[DD-PBE0 on HSE06 geometries] BN in F-43m, N on B's site, charge -1, spin 1/2, about Cs symmetry, nucleus: N with 4 B at 1.54 to 1.57 Å, 2.38 Å from the atom with the most spin, mean of 2 alike: isotropic part of the nitrogen-14 hyperfine tensor = 8.28 MHz, axial part b of the ¹⁴N hyperfine interaction (A∥ = a_iso + 2b) = 1.11 MHz, ¹⁴N quadrupole coupling constant e²qQ/h = -0.39 MHz, spin density integrated over the atom's Voronoi cell = 0.019 electrons